[WC] rock-salt TiN in Fm-3m (remark: without LO-TO splitting): top zone-centre optical mode = 531 1/cm
[PET-OMAD-S (machine-learned potential)] Ca-Pt-Zn-Ga compound CaPtZnGa in R3m, no. 160 (remark: without LO-TO splitting): top zone-centre optical mode = 215 1/cm
[PET-MAD-S 1.6 (machine-learned potential)] Pb2ZnS2Se in P3m1 (remark: without LO-TO splitting): top zone-centre optical mode = 253 1/cm
[PBE] LaAu2Si2 in I4/mmm, on the lattice of LaCu2Si2 (remark: without LO-TO splitting): top zone-centre optical mode = 530 1/cm